Simulation summary

compound, case, theory, remark, surface stress component parallel to the 7.55 Å lattice vector (positive = tensile) [N/m], surface stress perpendicular to the 7.55 Å cell edge (tensile positive) [N/m], absolute value of the shear surface stress τ_xy with x parallel to the 7.55 Å lattice vector [N/m]
isolated TiO₂(001) slab of 6 cation layers cleaved from bulk anatase (I41/amd), "2×2 slab, coverage of 3 NH₃ per 57 Å² on each face", r2SCAN+rVV10, not checked against measurements, 0.55, 0.45, 0.20